DFT results

* ZrSn2GeO8 in I-4: PBEsol0 lowest optical phonon frequency at Γ (imaginary shown as negative) 65.38 cm⁻¹
* Sr4ZnCdBi4 in Cm, +2.4% biaxial strain in the (001) plane: GGA-PBEsol lowest optical phonon frequency at Γ (imaginary shown as negative) 39.05 cm⁻¹
* orthorhombic Pb6PtPdSr2 in Amm2, on the lattice of Sr2PdPtSn6: PET-OMAD-S (machine-learned potential) lowest optical phonon frequency at Γ (imaginary shown as negative) -29.45 cm⁻¹
* Br2ICl in C2/m, +1.5% biaxial strain in the (001) plane: r²SCAN+D3(BJ) (remark: doubtful: it relaxed to a cell whose proportions differ from the given one's by over 8%) lowest optical phonon frequency at Γ (imaginary shown as negative) 29.69 cm⁻¹
* cubic Cu4PdHf in F-43m: MACE-MPA-0 (machine-learned potential) lowest optical phonon frequency at Γ (imaginary shown as negative) 86.68 cm⁻¹
* wurtzite CdS in P63mc, +1% uniaxial strain along [0001]: AM05 lowest optical phonon frequency at Γ (imaginary shown as negative) 47.03 cm⁻¹
* tetragonal Ga2Ti4VTa in I4/mmm, -2% biaxial strain in the (001) plane: r2SCAN meta-GGA lowest optical phonon frequency at Γ (imaginary shown as negative) 90.75 cm⁻¹
* hexagonal GaLiY in P6_3/mmc, at 4 GPa: GGA-PBEsol lowest optical phonon frequency at Γ (imaginary shown as negative) 96.52 cm⁻¹
* triclinic InPS3Se in P1: PET-OMAD-S+D3(BJ) (machine-learned potential) lowest optical phonon frequency at Γ (imaginary shown as negative) 66.29 cm⁻¹
* trigonal Sr3OS2 in P-3m1: GGA-PBEsol lowest optical phonon frequency at Γ (imaginary shown as negative) 81.79 cm⁻¹, average high-frequency dielectric constant 4.753, static refractive index n(0) averaged over directions 2.180, refractive index difference n_e − n_o -0.001
* orthorhombic Ru4Sc2BCSi2 in Amm2: HSE06 hybrid DFT lowest optical phonon frequency at Γ (imaginary shown as negative) 68.01 cm⁻¹
* LiAl2 in Fm-3m: HSE12+SOC lowest optical phonon frequency at Γ (imaginary shown as negative) 201.9 cm⁻¹
* trigonal Zn3Cd3SeTe5 in P3m1: Stillinger-Weber (force field) lowest optical phonon frequency at Γ (imaginary shown as negative) 27.26 cm⁻¹
* Co3PdC in Pm-3m: HISS lowest optical phonon frequency at Γ (imaginary shown as negative) 160.8 cm⁻¹
* monoclinic lutetium titanate in C2/m, +3% uniaxial strain along [001], other dimensions held: GGA-PBEsol lowest optical phonon frequency at Γ (imaginary shown as negative) 98.41 cm⁻¹
* trigonal Ga3InTe2S2 in P3m1, at 3 GPa: r²SCAN+D3(BJ) lowest optical phonon frequency at Γ (imaginary shown as negative) 28.92 cm⁻¹
* tetragonal InAg5Sb in P4/mmm: PET-OMat-S (machine-learned potential) lowest optical phonon frequency at Γ (imaginary shown as negative) 60.06 cm⁻¹
* cubic SnRuMn2 in F-43m, -1.5% biaxial strain in the (111) plane, other dimensions held: SevenNet-l3i5 (machine-learned potential) lowest optical phonon frequency at Γ (imaginary shown as negative) 127.8 cm⁻¹
* trigonal GaTaHfC in P-3m1, +1% biaxial strain in the (11-20) plane: GGA-PBEsol lowest optical phonon frequency at Γ (imaginary shown as negative) 56.03 cm⁻¹
* SiSn in Cm, at 3 GPa: PET-OMAD-S (machine-learned potential) lowest optical phonon frequency at Γ (imaginary shown as negative) 40.74 cm⁻¹
* cubic AlPtTi6 in Pm-3: HSE12s lowest optical phonon frequency at Γ (imaginary shown as negative) 125.2 cm⁻¹
* tetragonal tin(IV) selenide in I-42d, -3% uniaxial strain along [110]: PET-OMat-S (machine-learned potential) lowest optical phonon frequency at Γ (imaginary shown as negative) 36.75 cm⁻¹
* hexagonal Ni3Ge in P6_3/mmc, -1.2% uniaxial strain along [1-100]: r2SCAN meta-GGA lowest optical phonon frequency at Γ (imaginary shown as negative) 51.78 cm⁻¹
* SnGe3S2Se2 in R3m, -0.5% biaxial strain in the (0001) plane: r2SCAN meta-GGA (remark: doubtful: it relaxed to a cell whose proportions differ from the given one's by over 8%) lowest optical phonon frequency at Γ (imaginary shown as negative) 38.99 cm⁻¹
* monoclinic GaInSe2I2 in Cm: r²SCAN+D3(BJ) lowest optical phonon frequency at Γ (imaginary shown as negative) 28.00 cm⁻¹
* tetragonal InRh4TiMg2 in P4/mmm: PET-OMat-S (machine-learned potential) lowest optical phonon frequency at Γ (imaginary shown as negative) 112.0 cm⁻¹
* cubic MgSrBa2 in F-43m: MACE-MPA-0 (machine-learned potential) lowest optical phonon frequency at Γ (imaginary shown as negative) 63.70 cm⁻¹
* trigonal FeV2 in P-3m1, at 5 GPa: r2SCAN meta-GGA lowest optical phonon frequency at Γ (imaginary shown as negative) 256.3 cm⁻¹
* monoclinic Sc2Sr2O5 in C2/m: PET-OMat-S (machine-learned potential) lowest optical phonon frequency at Γ (imaginary shown as negative) 104.3 cm⁻¹, lattice thermal conductivity (κ_xx + κ_yy + κ_zz)/3 at 300 K 3.688 W/mK, lattice thermal conductivity (κ_xx + κ_yy + κ_zz)/3 at 300 K with one isotope per element 3.690 W/mK
* RbK2Bi in Fm-3m: GGA-PBEsol lowest optical phonon frequency at Γ (imaginary shown as negative) 46.03 cm⁻¹
* orthorhombic AlCo3W2 in Cmmm, -2.4% biaxial strain in the (001) plane: r2SCAN meta-GGA lowest optical phonon frequency at Γ (imaginary shown as negative) 60.61 cm⁻¹
* rhombohedral Al3NiW2 in R-3m, -4.5% uniaxial strain along [0001], other dimensions held: r2SCAN meta-GGA lowest optical phonon frequency at Γ (imaginary shown as negative) 130.5 cm⁻¹